Calculated properties

Formula  Case  Method  Remark  Fermi-referenced Ru 3d5/2 XPS binding energy calibrated to a single measured peak [eV]  Ru 3d5/2 binding energy shift relative to the substrate peak [eV]
clean Ru(0001) surface  Ru atom (in C10H9Ru; bonded to 10 C) of the adsorbed product of the step RuCp2 → C10H9Ru* + H* (RuCp2 dissociates at a C-H bond of a ring), adsorbate coverage of 0.99 per nm²  RPBE ΔSCF on r2SCAN+rVV10 geometries  its lab check passed, but had no case like this; the product may have lower forms; less sure for a transition metal in a compound  280.18  0.19